Task: estimate the r2SCAN+rVV10 result for CdZnInOF5 (Cmmm).
Answer: calculated Eg 1.95 eV

Task: estimate the vdW-DF3-opt2 result for NbS4 (P-1) (no spin).
Answer: calculated Eg 0.34 eV

Q: What does DFT-HSE06 give for Sr3Ta2O8 (C2/c)?
A: The calculated Eg is 5.62 eV.

Task: estimate the r2SCAN+rVV10 result for ScAlCO (P3m1).
Answer: calculated Eg 1.44 eV